Simulation summary

According to PBEsol+D3(BJ), a sheet of BaSnF4 (space group P4/nmm) (1 layer) has a CBM depth below vacuum of 1.1 eV.
At the r²SCAN+D4 level, a sheet of rhombohedral Bi2Te3 (space group R-3m) (1 layer) shows a CBM depth below vacuum of 4.3 eV. Experimentally, Bi2Te3 (R-3m) has an electron affinity of 5.2 eV.
At the HSE06@PBE level, a (11-20) slab of trigonal lanthanum yttrium oxide (space group P3m1, trigonal) (slab thickness = 7.6 Å) shows a CBM depth below vacuum of 1.1 eV.
According to GGA-PBEsol, a (11-20) slab of rhombohedral Mg3ZnO4 (space group R-3m, rhombohedral) (slab thickness = 6.0 Å) has a CBM depth below vacuum of 3.3 eV.
At the r²SCAN level, a (001) thin film of barium orthostannate (approx. thickness 13 Å, Sr instead of the outermost Ba) shows a CBM depth below vacuum of 1.3 eV.
According to r²SCAN+rVV10, a (100) slab of tetragonal tungsten(VI) oxide (space group P4/ncc, tetragonal) (slab thickness = 7.9 Å) has a CBM depth below vacuum of 6.5 eV. As measured, WO3 (P21/c) has an electron affinity of 6.4 eV.
According to r²SCAN, a (110) slab of magnesium oxide (slab thickness = 8.9 Å) has a CBM depth below vacuum of 2.2 eV. In experiments on MgO (Fm-3m), the electron affinity is 1 eV.
According to PBE+D3(BJ), the (110) surface of antifluorite Mg2Sn (space group Fm-3m) (9.5 Å film) has a CBM depth below vacuum of 3.5 eV.
According to GGA-PBEsol, the (100) surface of orthorhombic ZnGeN2 (space group Pna21) (8.2 Å film) has a CBM depth below vacuum of 4.4 eV.
At the GGA-PBE level, a (10-10) slab of hexagonal GaNbC2 (space group P63mc, hexagonal) (slab thickness = 8.9 Å) shows a CBM depth below vacuum of 3.4 eV.
According to GGA-PBEsol, a sheet of alpha-PtO2 (space group P-3m1) (4 layers) has a CBM depth below vacuum of 5.5 eV.
At the GGA-PBEsol level, a (11-20) slab of rhombohedral ZnTlGaO4 (space group R3m, rhombohedral) (slab thickness = 5.1 Å) shows a CBM depth below vacuum of 5.2 eV.
At the PBE+rVV10L level, a nanosheet of β-gallium selenide (1L) shows a CBM depth below vacuum of 3.9 eV. As measured, GaSe (phase not stated) has an electron affinity of 3.35 eV.
At the HSE06@PBE level, a (001) thin film of magnesium metasilicate (approx. thickness 7 Å, Se instead of the outermost O) shows a CBM depth below vacuum of 3.5 eV.
According to GGA-PBE, a (11-20) slab of trigonal GaAlN2 (space group P3m1, trigonal) (slab thickness = 7.9 Å) has a CBM depth below vacuum of 3.5 eV.
According to LDA, a (11-20) slab of trigonal InAl2P2As (space group P3m1, trigonal) (slab thickness = 8.0 Å) has a CBM depth below vacuum of 4.3 eV.
According to PBE+D3(BJ), a nanosheet of rhombohedral LaYGeI2 (space group R3m, rhombohedral) (2-layer) (remark: doubtful) has a CBM depth below vacuum of 4.7 eV.
According to LDA, a (11-20) slab of rhombohedral IGZO (space group R3m, rhombohedral) (slab thickness = 6.6 Å) has a CBM depth below vacuum of 4.9 eV.
According to GGA-PBEsol, a (11-20) slab of trigonal Al3P2As (space group P3m1, trigonal) (slab thickness = 5.9 Å) has a CBM depth below vacuum of 5.2 eV.
According to GGA-PBE, a (001) slab of orthorhombic KNaTe (space group Pnma, orthorhombic) (slab thickness = 18.8 Å) has a CBM depth below vacuum of 1.8 eV.
According to LDA, a (11-20) thin film of Ga2AsSb (≈8-Å-thick layer, film plane {110} in the underlying cubic frame, outermost As exchanged for P) has a CBM depth below vacuum of 4.2 eV.
At the AM05 level, a (11-20) slab of trigonal InGaAsSb (space group P3m1, trigonal) (slab thickness = 4.3 Å) shows a CBM depth below vacuum of 3.5 eV.
According to HSE06@PBE, a (110) slab of tetragonal RbNaF2 (space group P4/mmm, tetragonal) (slab thickness = 13.2 Å) has a CBM depth below vacuum of 0.8 eV.
At the HSE06@PBE level, a nanosheet of CdCl2-type magnesium chloride (1L) shows a CBM depth below vacuum of 1.8 eV.